{"compound": "SnZnSe2", "space_group": "R3m", "system": "sheet, 2 layers", "method": "HSE03", "remark": "doubtful", "ionization potential (IP) [eV]": 6.7}
{"compound": "Rb3Cr2Cl9", "space_group": "P6_3/mmc, hexagonal", "system": "neutral native Cr interstitial (Cr(i)), 28-atom supercell", "method": "PBEsol+U", "total magnetic moment per cell [μB]": 18, "largest local spin magnetic moment μ_spin [μB]": 3.915}
{"compound": "BeCdZnSe3", "space_group": "P3m1, trigonal", "system": "(11-20) face, 5.9 Å thick film", "method": "PBEsol+D3(BJ)", "electron affinity (EA) [eV]": 3.8}
{"compound": "CdZnSSe", "space_group": "P3m1, trigonal", "system": "neutral Se antisite on the S site (Se(S)), vs. pure elements, 36 atoms/cell", "method": "PBE+D3(BJ)", "remark": "doubtful: it includes the strain energy of another functional's geometry", "formation energy [eV]": 0.2}
{"compound": "Hf2VRe3", "space_group": "P6_3/mmc, hexagonal", "method": "LDA", "remark": "doubtful: it includes the strain energy of another functional's geometry", "enthalpy of formation [eV atom⁻¹]": -0.4}
{"compound": "RbNaBeF4", "space_group": "P6_3, hexagonal", "method": "HSE06@PBE", "calculated band gap [eV]": 8.4}
{"compound": "Cs3OCl", "space_group": "P63/mmc", "method": "LDA", "electron effective mass [m0]": 0.36}
{"compound": "In3GaAl2N6", "space_group": "P3m1", "system": "C substituting for N (next to 3 Al and 1 In), 1 in 18", "method": "PBE", "remark": "doubtful: the moment doesn't fit the electron count, so bands are partly filled on this k-mesh", "total magnetic moment per cell [μB]": 0.726, "largest local spin magnetic moment μ_spin [μB]": 0.094}